PET-OMat-S (machine-learned potential) run on Na2MoOF5 in I4mm (remark: without LO-TO splitting) finished: ω_max(Γ) = 866 cm-1